Computed values

B20-type MnGe, (001) face, 4.8 Å film by PBE → D(E) averaged from about 0.2 eV below to about 0.2 eV above EF 0.769 states/eV per atom, spin polarization P close to the Fermi level -14.49 %, maximum local spin moment 2.741 Bohr magnetons
GaAl5Sb2As4 in Pmm2, #25 by PBE → harmonic mean of the directional hole effective masses 0.199 m_e, energy of mixing ΔE_mix (reference states: GaAl5As6 and GaAl5Sb6, both in space group Pmm2) 16.13 meV per atom
Ga3AlPAs3 in R3m, #160, (11-20) face, 9.9 Å film by PET-MAD-S 1.6+D3(BJ) (machine-learned potential) → surface formation energy 0.91 J m⁻²
Si2CGe in R3m, #160, aluminum at the silicon position (AlSi) (3-fold site), 1 in 14 by PBE → lattice parameter along the a axis 3.421 Å, c 18.22 Å, mean distance between the dopant and its 3 nearest neighbours 2.150 Å, ΔV_atom/V_atom 0.745 %